Simulation summary

We ran ωB97M-V//ωB97X-D3(BJ) on the gas-phase dissociation RuHF3⁻ → RuHF2 + F⁻ (remark: not checked against measurements) and found that its fragmentation energy at 0 K is 3.01 eV.
When H⁺ elimination from C₂H₆⁺ in vacuum to yield C₂H₅ (parent molecule: ethane) is calculated with ωB97M-V//ωB97X-D3(BJ) (remark: not checked against measurements), the fragmentation energy at 0 K is 6.42 eV.
When the gas-phase dissociation ZnH(OiPr)⁻ → ZnH⁻ + OiPr is calculated with ωB97M-V//ωB97X-D3(BJ) (remark: not checked against measurements; the ion is at best metastable), the fragmentation energy at 0 K is 2.86 eV.
When CHFI⁻(g) → CHI⁻(g) + F(g) is calculated with ωB97M-V//ωB97X-D3(BJ) (remark: not checked against measurements), the fragmentation energy at 0 K is 4.74 eV.
When the gas-phase dissociation MoCpCl⁻ → MoCp⁻ + Cl is calculated with ωB97M-V//ωB97X-D3(BJ) (remark: not checked against measurements), the fragmentation energy at 0 K is 5.28 eV.
We ran ωB97M-V//ωB97X-D3(BJ) on F⁺ elimination from PdF₃⁺ in vacuum to yield PdF₂ (remark: not checked against measurements; a ground state's spin is unsure) and found that its fragmentation energy at 0 K is 6.64 eV.
We ran ωB97M-V//ωB97X-D3(BJ) on the gas-phase dissociation BMe2(OEt)⁺ → BMe(OEt) + CH3⁺ (remark: not checked against measurements) and found that its fragmentation energy at 0 K is 4.72 eV.
When the breakup of the free negative ion CFClBr₂⁻ into CFBr₂ and Cl⁻ fragments is calculated with ωB97M-V//ωB97X-D3(BJ) (remark: not checked against measurements), the fragmentation energy at 0 K is 0.91 eV.
We ran ωB97M-V//ωB97X-D3(BJ) on the gas-phase dissociation GaCl2(Me-amd)⁻ (rearranged) → GaCl2 + Me-amd⁻ (Me-amd: N,N'-dimethylacetamidinato) (remark: not checked against measurements) and found that its fragmentation energy at 0 K is 2.82 eV.
When FeOCl₂⁻(g) → FeCl₂⁻(g) + O(g) is calculated with ωB97M-V//ωB97X-D3(BJ) (remark: not checked against measurements; unsure, as CCSD(T) disagrees), the fragmentation energy at 0 K is 3.95 eV.
When the gas-phase dissociation InCl(OEt)⁻ → In(OEt)⁻ + Cl is calculated with ωB97M-V//ωB97X-D3(BJ) (remark: not checked against measurements), the fragmentation energy at 0 K is 4.89 eV.
We ran ωB97M-V//ωB97X-D3(BJ) on the gas-phase fragmentation reaction [Co(CO)₂(NO)(PH₃)]⁺ → [CO]⁺ + Co(CO)(NO)(PH₃) (remark: not checked against measurements; spin-contaminated) and found that its fragmentation energy at 0 K is 8.39 eV.